| Formula | Space group | Case | Method | Remark | Principal ²⁷Al hyperfine value (smallest in size) [MHz] | Principal ²⁷Al hyperfine value (middle in size) [MHz] | Principal ²⁷Al hyperfine value (largest in size) [MHz] |
|---|---|---|---|---|---|---|---|
| AlN | - | Zn_Al–Be_Al pair, charge +1, spin 3/2, about Cs symmetry, nucleus: Al with 4 N at 1.87 to 1.90 Å, 1.89 Å from the atom with the most spin, mean of 2 alike | HSE06 | a lower, rearranged state exists; a state with opposed spins is lower; the ground state is unsure; the isotropic part lacks core polarization | -8.36 | -9.40 | -9.56 |
| α-Al2O3 | - | Mg_Al–Hf_Al pair, charge +1, spin 1/2, about C1 symmetry, nucleus: Al with 6 O at 1.85 to 1.95 Å, 3.28 Å from the atom with the most spin | HSE06 | the isotropic part lacks core polarization | -7.79 | -9.47 | -9.96 |
| ferroelectric orthorhombic HfO2 | - | F_O–Al_Hf pair, charge -1, spin 1/2, on the O site with 3 Hf at a mean 2.10 Å, about C1 symmetry, nucleus: Al with 5 O at 1.89 to 2.00 Å and 1 F at 1.94 Å, part of the defect, 3.94 Å from the atom with the most spin | HSE06 | this charge is never the stable one; the electron may be partly the host's own; the isotropic part lacks core polarization | -0.83 | -0.87 | -1.89 |
| h-BN | - | Si_B–Al_B pair, at the measured lattice, charge 0, spin 1/2, about C1 symmetry, nucleus: Al with 4 N at 1.75 to 2.07 Å, part of the defect, 2.78 Å from the atom with the most spin | HSE06 | the isotropic part lacks core polarization | -2.59 | -4.21 | -4.81 |
| Si | - | Se_Si–Al_Si pair, charge 0, spin 1/2, about C3v symmetry, nucleus: Al with 3 Si at 2.41 Å and 1 Se at 2.55 Å, part of the defect, 4.04 Å from the atom with the most spin | HSE06 | probably depends on the cell's size; the isotropic part lacks core polarization | -0.19 | -0.19 | 5.78 |
| rutile GeO2 | P42/mnm | Al on Ge's site next to Si on Ge's site, charge 0, spin 1/2, about Cs symmetry, nucleus: Al with 6 O at 1.84 to 2.01 Å, part of the defect, 2.01 Å from the atom with the most spin | HSE06 | the isotropic part lacks core polarization | -10.8 | -13.5 | -13.6 |
| beta-N4Si3 | - | Hf_Si–Al_Si pair, charge 0, spin 1/2, about Cs symmetry, nucleus: Al with 4 N at 1.79 to 1.86 Å, part of the defect, 1.86 Å from the atom with the most spin | HSE06 | the isotropic part lacks core polarization | -19.1 | -20.9 | -21.0 |
| ordered Hf0.5Zr0.5O2 | #7 | Al_Hf–Al_Hf pair, polar orthorhombic phase, Hf and Zr in alternate (001) planes, charge -1, spin 1/2, about C1 symmetry, nucleus: Al with 6 O at 1.86 to 2.03 Å, part of the defect, 1.86 Å from the atom with the most spin | HSE06 | this charge is never the stable one; the isotropic part lacks core polarization | -28.2 | -32.1 | -32.3 |